Calculated properties

## cuprous oxide (Pn-3m), Cl substituting for O, charge +1, atom: O with 4 Cu at 1.83 to 1.84 Å, 3.6 Å from the defect
r²SCAN ΔSCF results
remark: such values missed their lab check
O 1s core-level binding energy shift from the defect-free crystal: 0.55 eV
O 1s BE shift due to initial-state effects, relative to the perfect lattice: 0.54 eV
final-state term of the O 1s CLS (referenced to the defect-free bulk): 0.01 eV

## OH/H2O-terminated GaN(0001) (3:1, one ligand on every top Ga) after OH-to-Cl exchange at 8.6 sites/nm², removal of one surface atom as GaCl3(g), 1.05 nm² surface cell
rev-vdW-DF2//r²SCAN+rVV10 results
remark: not checked against measurements; a rebuilt layer, which a real surface needn't reach; an upper bound; the polar slab has an unscreened field; the starting surface has a lower form
energy cost of removal at the easiest site found, with any ligands abstracted from the surface: 2.56 eV

## β-Si3N4(0001) (NH2: 6.0 nm⁻², NH: 6.0 nm⁻²), band of the antisymmetric Si-N stretch of NH bonded to two Si (one mode per cell) at the reacting site before the step N-H* + Hf(NMe2)4 → N-Hf(NMe2)3* + HNMe2, cell area 1.5 nm²
r²SCAN+rVV10 results
remark: less sure, as it couples to atoms that were held
relative weight of the specified vibration in the band: 62 %

## ligand exchange between [WO3(OH)]⁻ and H2O2 yielding [WO2(O2)(OH)]⁻ and H2O in aqueous solution, ligand, in any protonation state: peroxide
r²SCAN-D4/SMD//B3LYP-D4 with 12 explicit outer waters results
remark: not checked against measurements, and ωB97M-V/SMD's mean absolute error on binding constants is 1.8 log units
log K at 25 °C: 4.0